First-principles data

According to PBEsol+DMFT at 600 K with a fixed double counting, paramagnetic, Ga<sub>3</sub>Fe<sub>5</sub>Ge<sub>2</sub> in Cmcm has a PM-state E<sub>gap</sub> (DMFT) of 0.0 eV, a mass renormalisation factor within DMFT of 2.86, a Sommerfeld constant per formula unit calculated within DMFT of 131.1 mJ/(mol K²), a maximum root-mean-square z component of the instantaneous local moment in DMFT of 2.11 Bohr magnetons and a largest long-lived local moment along one axis in paramagnetic DMFT of 1.36 Bohr magnetons.
According to PBEsol+DMFT at 600 K with a fixed double counting, paramagnetic, MnTmSi in Pnma (remark: 4f levels left out; 4f moments left out) has a PM-state E<sub>gap</sub> (DMFT) of 0.0 eV, a maximum root-mean-square z component of the instantaneous local moment in DMFT of 3.32 Bohr magnetons and a largest long-lived local moment along one axis in paramagnetic DMFT of 3.00 Bohr magnetons.
At the r²SCAN+DMFT at 600 K with U = 3.2 eV and a fixed double counting, paramagnetic level, Cr<sub>2</sub>Tb<sub>2</sub>C<sub>3</sub> in C2/m (u: 3.2, double counting: fixed, bands: r2scan, kelvin: 600) (remark: 4f levels left out; 4f moments left out) shows a PM-state E<sub>gap</sub> (DMFT) of 0.0 eV, a mass renormalisation factor within DMFT of 1.13, a Sommerfeld constant per formula unit calculated within DMFT of 11.3 mJ/(mol K²), a largest long-lived local moment along one axis in paramagnetic DMFT of 0.21 Bohr magnetons and a maximum root-mean-square z component of the instantaneous local moment in DMFT of 1.831 Bohr magnetons.
At the PBEsol+DMFT at 600 K with a fixed double counting, paramagnetic level, W<sub>7</sub>Zr in Im-3m shows a PM-state E<sub>gap</sub> (DMFT) of 0.0 eV, a mass renormalisation factor within DMFT of 1.06, a Sommerfeld constant per formula unit calculated within DMFT of 7.9 mJ/(mol K²), a DMFT instantaneous local magnetic moment of 1.711 Bohr magnetons and a long-time local moment from DMFT of 0.05 Bohr magnetons.
According to PBEsol+DMFT at 600 K with a fixed double counting, paramagnetic, CuCo<sub>6</sub>La<sub>12</sub> in Im-3 has a PM-state E<sub>gap</sub> (DMFT) of 0.0 eV, a mass renormalisation factor within DMFT of 1.14, a Sommerfeld constant per formula unit calculated within DMFT of 64.3 mJ/(mol K²), a maximum root-mean-square z component of the instantaneous local moment in DMFT of 1.45 Bohr magnetons and a largest long-lived local moment along one axis in paramagnetic DMFT of 0.17 Bohr magnetons.
At the r²SCAN+DMFT at 600 K with a fixed double counting, paramagnetic level, Y3Ni2Zn9 in Immm shows a PM-state E<sub>gap</sub> (DMFT) of 0.0 eV, a mass renormalisation factor within DMFT of 1.05, a Sommerfeld constant per formula unit calculated within DMFT of 22.8 mJ/(mol K²), a maximum root-mean-square z component of the instantaneous local moment in DMFT of 0.93 Bohr magnetons and a largest long-lived local moment along one axis in paramagnetic DMFT of 0.05 Bohr magnetons.
According to r²SCAN+DMFT at 600 K with a fixed double counting, paramagnetic, AlFe<sub>14</sub>Ti in Cmmm has a PM-state E<sub>gap</sub> (DMFT) of 0.0 eV, a maximum root-mean-square z component of the instantaneous local moment in DMFT of 2.47 Bohr magnetons and a largest long-lived local moment along one axis in paramagnetic DMFT of 2.07 Bohr magnetons.
At the PBEsol+DMFT at 600 K with a fixed double counting, paramagnetic level, FeMn<sub>3</sub>Ge<sub>2</sub> in Amm2 (double counting: fixed, bands: pbesol, kelvin: 600) shows a PM-state E<sub>gap</sub> (DMFT) of 0.0 eV, a largest long-lived local moment along one axis in paramagnetic DMFT of 3.28 Bohr magnetons and a maximum root-mean-square z component of the instantaneous local moment in DMFT of 3.49 Bohr magnetons.
Measurements on CoYC (P42/mmc) find a band gap of 0 eV (a metal, no gap). According to r²SCAN+DMFT at 600 K with a fixed double counting, paramagnetic, CoYC in P4<sub>2</sub>/mmc (double counting: fixed, kelvin: 600) has a PM-state E<sub>gap</sub> (DMFT) of 0.0 eV.
According to r²SCAN+DMFT at 600 K with a fixed double counting, paramagnetic, W7Mo in R-3m has a PM-state E<sub>gap</sub> (DMFT) of 0.0 eV, a mass renormalisation factor within DMFT of 1.01, a Sommerfeld constant per formula unit calculated within DMFT of 8.8 mJ/(mol K²), a DMFT instantaneous local magnetic moment of 1.7 Bohr magnetons and a long-time local moment from DMFT of 0.06 Bohr magnetons.
According to r²SCAN+DMFT at 600 K with a fixed double counting, paramagnetic, TiNiPt6 in P4/mmm (double counting: fixed, bands: r2scan, kelvin: 600) has a PM-state E<sub>gap</sub> (DMFT) of 0.0 eV, a mass renormalisation factor within DMFT of 1.41, a Sommerfeld constant per formula unit calculated within DMFT of 26.1 mJ/(mol K²), a largest long-lived local moment along one axis in paramagnetic DMFT of 0.43 Bohr magnetons and a maximum root-mean-square z component of the instantaneous local moment in DMFT of 1.53 Bohr magnetons.
According to PBEsol+DMFT at 600 K with a fixed double counting, paramagnetic, Mn<sub>5</sub>GeSi<sub>2</sub> in Amm2 has a PM-state E<sub>gap</sub> (DMFT) of 0.0 eV, a maximum root-mean-square z component of the instantaneous local moment in DMFT of 3.21 Bohr magnetons and a largest long-lived local moment along one axis in paramagnetic DMFT of 2.90 Bohr magnetons.